Computed values

InGaZnO4 in the amorphous phase, O atom (bonded to 1 In and 2 Ga; to 1 In, 1 Ga and 1 Zn without the defect; 2.82 Å from the defect) at interstitial H (charge -1; as H on metal; nearest metals Zn at 1.7 Å, In at 2.1 Å, Zn at 2.9 Å, Ga at 3.0 Å and In at 3.2 Å); r²SCAN (remark: not checked against measurements; a learned potential made the glass; usually not the lowest form at this charge; includes a lasting rearrangement of the glass; without the cell's charged background, about 0.2 eV higher per unit of positive charge; with the core hole its sign may differ); initial-state O 1s core-level shift (CLS) from the mean O binding energy in the defect-free film -0.73 eV; defect-induced initial-state shift in the O 1s binding energy of the same atom -0.06 eV